Calculated properties

1. gas-phase reaction MoO2Br2 + HOSiH2OSiH2OH → MoO2(OSiH2OSiH2OH)Br + HBr, second reactant: a molecular model of a pair of neighbouring silanols; surface modeled: silica: transition-state theory with Eckart tunneling on PW6B95-D3(BJ)//ωB97X-D3(BJ) (remark: not checked against measurements; a proton relay through the neighboring OH wasn't searched, and can be far lower; another of the model's groups binds in the highest saddle, which may lie too low) log10 of the rate constant in cm³ molecule⁻¹ s⁻¹ (100 °C, high-pressure limit) -17.8, log10 of the rate constant in cm³ molecule⁻¹ s⁻¹ (200 °C, high-pressure limit) -17.6, log10 of the rate constant in cm³ molecule⁻¹ s⁻¹ (300 °C, high-pressure limit) -17.4, log10 of the rate constant in cm³ molecule⁻¹ s⁻¹ (400 °C, high-pressure limit) -17.2
2. ligand redistribution NbBr$_{5}$(g) + SiH$_{2}$Cl$_{2}$(g) → NbBr$_{4}$Cl(g) + SiH$_{2}$BrCl(g): transition-state theory with Eckart tunneling on PBE0-D3(BJ)//ωB97X-D3(BJ) (remark: not checked against measurements) log10 of the rate constant in cm³ molecule⁻¹ s⁻¹ (100 °C, high-pressure limit) -24.5, log10 of the rate constant in cm³ molecule⁻¹ s⁻¹ (200 °C, high-pressure limit) -22.5, log10 of the rate constant in cm³ molecule⁻¹ s⁻¹ (300 °C, high-pressure limit) -21.2, log10 of the rate constant in cm³ molecule⁻¹ s⁻¹ (400 °C, high-pressure limit) -20.3
3. vapor-phase ligand metathesis of Pt(CH2CHCH2)2 with AlCl3 giving Pt(CH2CHCH2)Cl and Al(CH2CHCH2)Cl2: transition-state theory with Eckart tunneling on PBE0-D3(BJ)//ωB97X-D3(BJ) (remark: not checked against measurements; in ωB97M-V at 300 °C it's limited by the products' separation, so only an upper bound; overstated, as the saddle lies below the reactants) log10 of the rate constant in cm³ molecule⁻¹ s⁻¹ (100 °C, high-pressure limit) -23.1, log10 of the rate constant in cm³ molecule⁻¹ s⁻¹ (200 °C, high-pressure limit) -19.8, log10 of the rate constant in cm³ molecule⁻¹ s⁻¹ (300 °C, high-pressure limit) -17.7, log10 of the rate constant in cm³ molecule⁻¹ s⁻¹ (400 °C, high-pressure limit) -16.2
4. SnCl$_{4}$ + N$_{2}$H$_{4}$ → Sn(NH$_{2}$NH)Cl$_{3}$ + HCl (gas-phase protonolysis): transition-state theory with Eckart tunneling on CCSD(T)//ωB97X-D3(BJ) (remark: the same calculation in ωB97M-V missed its lab check on rates; its basis overbinds saddles with such heavy atoms, so the barrier is probably too low) log10 of the rate constant in cm³ molecule⁻¹ s⁻¹ (100 °C, high-pressure limit) -21.5, log10 of the rate constant in cm³ molecule⁻¹ s⁻¹ (200 °C, high-pressure limit) -19.8, log10 of the rate constant in cm³ molecule⁻¹ s⁻¹ (300 °C, high-pressure limit) -18.7, log10 of the rate constant in cm³ molecule⁻¹ s⁻¹ (400 °C, high-pressure limit) -18.0
5. ligand redistribution Rh(CH$_{2}$CHCH$_{2}$)(CO)$_{2}$(g) + SiH$_{2}$Cl$_{2}$(g) → RhCl(CO)$_{2}$(g) + SiH$_{2}$ClCH$_{2}$CHCH$_{2}$(g): transition-state theory with Eckart tunneling on r2SCAN-D4//ωB97X-D3(BJ) (remark: not checked against measurements) log10 of the rate constant in cm³ molecule⁻¹ s⁻¹ (100 °C, high-pressure limit) -28.2, log10 of the rate constant in cm³ molecule⁻¹ s⁻¹ (200 °C, high-pressure limit) -25.6, log10 of the rate constant in cm³ molecule⁻¹ s⁻¹ (300 °C, high-pressure limit) -23.8, log10 of the rate constant in cm³ molecule⁻¹ s⁻¹ (400 °C, high-pressure limit) -22.6
6. gas-phase protolysis Pt(CH3)2(cod) + HCl → Pt(CH3)(cod)Cl + CH4, cod: 1,5-cyclooctadiene: transition-state theory with Eckart tunneling on PW6B95-D3(BJ)//ωB97X-D3(BJ) (remark: the same calculation in ωB97M-V missed its lab check on rates) log10 of the rate constant in cm³ molecule⁻¹ s⁻¹ (100 °C, high-pressure limit) -19.8, log10 of the rate constant in cm³ molecule⁻¹ s⁻¹ (200 °C, high-pressure limit) -18.5, log10 of the rate constant in cm³ molecule⁻¹ s⁻¹ (300 °C, high-pressure limit) -17.7, log10 of the rate constant in cm³ molecule⁻¹ s⁻¹ (400 °C, high-pressure limit) -17.0
7. ligand redistribution SiH$_{2}$Cl$_{2}$(g) + Al(CH$_{3}$)$_{3}$(g) → SiHCl$_{2}$CH$_{3}$(g) + AlH(CH$_{3}$)$_{2}$(g): transition-state theory with Eckart tunneling on r2SCAN-D4//ωB97X-D3(BJ) (remark: not checked against measurements) log10 of the rate constant in cm³ molecule⁻¹ s⁻¹ (100 °C, high-pressure limit) -22.9, log10 of the rate constant in cm³ molecule⁻¹ s⁻¹ (200 °C, high-pressure limit) -21.3, log10 of the rate constant in cm³ molecule⁻¹ s⁻¹ (300 °C, high-pressure limit) -20.2, log10 of the rate constant in cm³ molecule⁻¹ s⁻¹ (400 °C, high-pressure limit) -19.4
8. gas-phase reaction HfI4 + Si(OH)(NH2)3 → Hf(OSi(NH2)3)I3 + HI, second reactant: a molecular model of a silanol on nitride; surface modeled: silicon nitride: transition-state theory with Eckart tunneling on PW6B95-D3(BJ)//ωB97X-D3(BJ) (remark: not checked against measurements; another of the model's groups binds in the highest saddle, which may lie too low; overstated, as the saddle lies below the reactants) log10 of the rate constant in cm³ molecule⁻¹ s⁻¹ (100 °C, high-pressure limit) -9.8, log10 of the rate constant in cm³ molecule⁻¹ s⁻¹ (200 °C, high-pressure limit) -10.8, log10 of the rate constant in cm³ molecule⁻¹ s⁻¹ (300 °C, high-pressure limit) -11.7, log10 of the rate constant in cm³ molecule⁻¹ s⁻¹ (400 °C, high-pressure limit) -12.4
9. gas-phase reaction Mo(MeCp)(CO)2(NO) + Si(OH)4 → Mo(OSi(OH)3)(CO)2(NO) + MeCpH, second reactant: a molecular model of a silanol, in a model with no Si-H; surface modeled: silica; MeCpH: 1-methylcyclopentadiene: transition-state theory with Eckart tunneling on ωB97M-V//ωB97X-D3(BJ) (remark: not checked against measurements; another of the model's groups binds in the highest saddle, which may lie too low; part of the path wasn't followed, so the barrier may be higher) log10 of the rate constant in cm³ molecule⁻¹ s⁻¹ (100 °C, high-pressure limit) -32.1, log10 of the rate constant in cm³ molecule⁻¹ s⁻¹ (200 °C, high-pressure limit) -28.8, log10 of the rate constant in cm³ molecule⁻¹ s⁻¹ (300 °C, high-pressure limit) -26.6, log10 of the rate constant in cm³ molecule⁻¹ s⁻¹ (400 °C, high-pressure limit) -25.0
10. gas-phase formation of Nb(SiCl$_{3}$)Cl$_{4}$ and HCl from NbCl$_{5}$ and SiHCl$_{3}$ by silylation: transition-state theory with Eckart tunneling on CCSD(T)//ωB97X-D3(BJ) (remark: not checked against measurements; its basis overbinds saddles with such heavy atoms, so the barrier is probably too low) log10 of the rate constant in cm³ molecule⁻¹ s⁻¹ (100 °C, high-pressure limit) -34.2, log10 of the rate constant in cm³ molecule⁻¹ s⁻¹ (200 °C, high-pressure limit) -30.1, log10 of the rate constant in cm³ molecule⁻¹ s⁻¹ (300 °C, high-pressure limit) -27.5, log10 of the rate constant in cm³ molecule⁻¹ s⁻¹ (400 °C, high-pressure limit) -25.6
11. ZrCl$_{4}$ + CH$_{3}$OH → Zr(CH$_{3}$O)Cl$_{3}$ + HCl (gas-phase protonolysis): transition-state theory with Eckart tunneling on PBE0-D3(BJ)//ωB97X-D3(BJ) (remark: the same calculation in ωB97M-V missed its lab check on rates) log10 of the rate constant in cm³ molecule⁻¹ s⁻¹ (100 °C, high-pressure limit) -13.9, log10 of the rate constant in cm³ molecule⁻¹ s⁻¹ (200 °C, high-pressure limit) -13.9, log10 of the rate constant in cm³ molecule⁻¹ s⁻¹ (300 °C, high-pressure limit) -13.8, log10 of the rate constant in cm³ molecule⁻¹ s⁻¹ (400 °C, high-pressure limit) -13.7
12. gas-phase reaction MoOCl4 + cyclo[OSiH2OSiH2OSiH2OSiH2] → MoO(OSiH2OSiH2OSiH2OSiH2Cl)Cl3, second reactant: a molecular model of a siloxane ring of four Si; surface modeled: silica: transition-state theory with Eckart tunneling on r2SCAN-D4//ωB97X-D3(BJ) (remark: not checked against measurements) log10 of the rate constant in cm³ molecule⁻¹ s⁻¹ (100 °C, high-pressure limit) -25.8, log10 of the rate constant in cm³ molecule⁻¹ s⁻¹ (200 °C, high-pressure limit) -23.7, log10 of the rate constant in cm³ molecule⁻¹ s⁻¹ (300 °C, high-pressure limit) -22.3, log10 of the rate constant in cm³ molecule⁻¹ s⁻¹ (400 °C, high-pressure limit) -21.3